First-principles data

compound	symmetry	system	functional	remark	²⁵Mg NQCC [MHz]	spin-up minus spin-down electron count in the atom's Voronoi cell [electrons]
magnesia (MgO)	Fm-3m, no. 225	N–Ga defect pair (N(O)–Ga(Mg)), charge -1, spin 1/2, about C4v symmetry, nucleus: Mg with 6 O at 2.02 to 2.11 Å, 4.24 Å from the atom with the most spin, mean of 4 alike	DD-PBE0 on HSE06 geometries	this charge is never the stable one	-4.27	0.007